Calculated properties

a-InGaZnO4 (cooling rate 3 K/ps), O atom (bonded to 1 In and 2 Ga; 2.78 Å from the defect) at an O vacancy holding two H (charge 0; as two H on metals; the missing O was bonded to 2 In and 1 Zn; nearest metals In at 2.0 Å, In at 2.1 Å, Zn at 2.2 Å, Ga at 2.9 Å and Zn at 3.3 Å)
functional: LAK on r2SCAN geometries
remark: such values missed their lab check; a learned potential made the glass
¹⁷O QCC (C_Q): 4.95 MHz